MgHgS2 (R-3m)
functional: HSE
calculated min. direct gap: 3.023 eV

InAl2Sb3 (Imm2, no. 44)
functional: HSE
calculated min. direct gap: 1.553 eV